formula & symmetry & method & high-frequency dielectric constant & vibrational part of the static dielectric constant & refractive index & birefringence & electronic zero-frequency reflectivity R(0) & electronic polarizability volume [Å³ per formula unit] \\
\hline
SrZn2WN4 (strontium zinc tungsten nitride) & #121 & r2SCAN & 6.52 & 8.47 & 2.55 & 0.051 & 0.191 & 16.8 \\